clean Si0.25Ge0.75(001) 2x1, reaction GeH4(g) → GeH3* + H* (dissociative adsorption) at the two atoms of one dimer (bare Si and bare Si), 2.51 nm² supercell; transition-state theory on r2SCAN+rVV10 (remark: this method missed its lab check on barriers; one random arrangement of the alloy); log10 of the reaction rate per free site in s⁻¹ from the gas at 1 Torr and 300 °C: 2.8; log10 of the reaction rate per free site in s⁻¹ from the gas at 1 Torr and 400 °C: 2.8; log10 of the reaction rate per free site in s⁻¹ from the gas at 1 Torr and 500 °C: 2.8; base-10 logarithm of the rate constant (s⁻¹) at 300 °C, with the adsorbed state as the initial state: 9.5; base-10 logarithm of the rate constant (s⁻¹) at 400 °C, with the adsorbed state as the initial state: 9.9; base-10 logarithm of the rate constant (s⁻¹) at 500 °C, with the adsorbed state as the initial state: 10.1
O diffusion along the (11-21)[1-100] symmetric tilt grain boundary in hcp Ru; RPBE (remark: the same calculation in r2SCAN missed its lab check); Q along [1-100] (formation + migration): 0.88 eV; Q along [11-2-6] (formation + migration): 0.88 eV; minimum activation energy over directions, referenced to bulk diffusion: -0.10 eV; Q_gb,min − Q_bulk + E_seg: -0.67 eV